According to PBEsol, CoNiGeSi [Pm] (+4.5% shear strain between [001] and [010]) has a mean nearest-neighbour distance of 2.280 angstrom, a minimum first-shell distance around Si of 2.239 angstrom and a largest Si–ligand distance in the first coordination shell of 2.830 angstrom.

According to r2SCAN, tetragonal BiMn$_{2}$SrO$_{6}$ [No. 107] (-3.6% uniaxial strain along [100], other dimensions held) has a mean nearest-neighbour distance of 2.010 angstrom, a minimum first-shell distance around Sr of 2.632 angstrom and a largest Sr–ligand distance in the first coordination shell of 2.786 angstrom.

According to PBEsol, rhombohedral B$_{6}$P [No. 166] (+2% biaxial strain in the (10-10) plane, other dimensions held) has a mean nearest-neighbour distance of 1.784 angstrom, a minimum first-shell distance around P of 1.920 angstrom and a largest P–ligand distance in the first coordination shell of 1.939 angstrom.

At the PBE level, a nanosheet of SnSSe shows a mean nearest-neighbour distance of 2.694 angstrom, a distance between the outermost atomic planes of 3.336 angstrom, a unit cell dimension a of 3.700 angstrom and a mean bond length between the Sn site and its 6 nearest neighbours of 2.711 angstrom.

According to PBEsol, hexagonal MoSiC$_{2}$ [No. 186] (+2% uniaxial strain along [0001], other dimensions held) has a mean nearest-neighbour distance of 1.943 angstrom, a minimum first-shell distance around C of 1.880 angstrom and a largest C–ligand distance in the first coordination shell of 2.123 angstrom.

At the PBE level, tetragonal ordered SnS$_{0.2}$Te$_{0.8}$ [No. 139] (on the lattice of Pb5STe4) shows a mean nearest-neighbour distance of 3.082 angstrom and a mean bond length between the Sn site and its 6 nearest neighbours of 3.239 angstrom.

According to PBE, cubic GeZrO$_{3}$ [No. 221] (on the lattice of GeTiO3) has a mean nearest-neighbour distance of 2.102 angstrom and a mean bond length between the Zr site and its 6 nearest neighbours of 1.941 angstrom.

According to PBE, a nanosheet of Cd$_{2}$AsI (on the lattice of Cd2AsBr) has a mean nearest-neighbour distance of 2.700 angstrom, a distance between the outermost atomic planes of 4.172 angstrom and a mean bond length between the I site and its 3 nearest neighbours of 3.034 angstrom.

According to PBEsol, HfTi3CN3 [Amm2] (on the lattice of HfZr3CN3) has a mean nearest-neighbour distance of 2.242 angstrom and a mean bond length between the Ti site and its 6 nearest neighbours of 2.282 angstrom.

At the PBEsol level, orthorhombic CuMnF$_{4}$ [No. 65] (on the lattice of MnFeF4) shows a mean nearest-neighbour distance of 2.008 angstrom and a mean bond length between the Cu site and its 6 nearest neighbours of 2.123 angstrom.

According to PBEsol, orthorhombic ordered W$_{5}$Ge$_{0.5}$Si$_{2.5}$ [No. 42] (+3.6% uniaxial strain along [010], other dimensions held) has a mean nearest-neighbour distance of 2.540 angstrom, a minimum first-shell distance around Si of 2.470 angstrom and a largest Si–ligand distance in the first coordination shell of 2.855 angstrom.

At the PBEsol level, orthorhombic AlGaNP [No. 25] (+1.5% uniaxial strain along [100], other dimensions held) shows a mean nearest-neighbour distance of 2.077 angstrom, a minimum first-shell distance around Al of 1.979 angstrom and a largest Al–ligand distance in the first coordination shell of 1.979 angstrom.

At the PBE level, PbTiO3 [R3m] (on the lattice of BaTiO3) shows a mean nearest-neighbour distance of 1.990 angstrom and a mean bond length between the Pb site and its 12 nearest neighbours of 2.911 angstrom.

According to PBE, α-Ta$_{5}$Si$_{3}$ [No. 140] (-3% biaxial strain in the (110) plane, other dimensions held) has a mean nearest-neighbour distance of 2.519 angstrom, a minimum first-shell distance around Ta of 2.511 angstrom and a largest Ta–ligand distance in the first coordination shell of 3.133 angstrom.

According to PBEsol, Co3Ge2S2 [R-3m] (+2.4% uniaxial strain along [0001], other dimensions held) has a mean nearest-neighbour distance of 2.253 angstrom, a minimum first-shell distance around Co of 2.132 angstrom and a largest Co–ligand distance in the first coordination shell of 2.132 angstrom.

At the PBE level, NbCo3 [Pm-3m] (on the lattice of NbRu3) shows a mean nearest-neighbour distance of 2.752 angstrom and a mean bond length between the Co site and its 12 nearest neighbours of 2.752 angstrom.